Simulation summary

HfWO5 in P-1
functional: GGA-PBE
density: 8.32 g/cm³
cohesive energy: 7.03 eV/atom

Sr3Cr10O16 in P2_1/m
functional: r2SCAN+U
formation energy: -2.4 eV/atom

ZrCoGeH in P4/nmm
functional: r²SCAN
volume: 12 Å³/atom

KNdTe4 in P4/nbm
functional: r2SCAN+rVV10
remark: 4f moments left out
net magnetic moment: 0.0 μB/atom

AgFeCl3 in Cc
functional: r2SCAN+rVV10
largest altermagnetic splitting: 0.04 eV
mean altermagnetic splitting: 0.011 eV
lead of the best altermagnetic order over the best other: 12.5 meV per magnetic atom

Rb3Cr5O10 in Cm
functional: r2SCAN+rVV10
theoretical band gap: 0.0 eV

Li5Mn3N6 in P31m
functional: r²SCAN
net magnetic moment: 0.6 μB/atom

RbMn2AsPo in P4/nmm
functional: r²SCAN
formation energy: -0.6 eV/atom

Sr2NiIrO6 in I4/m
functional: r²SCAN
net magnetic moment: 0.0 μB/atom

KAlTe2 in I4/mcm
functional: r²SCAN
volume: 33 Å³/atom

Cs3LuCl6 in R-3c
functional: HSE
net magnetic moment: 0.0 μB/atom

TaSeBr in P-1
functional: r²SCAN
formation energy: -0.9 eV/atom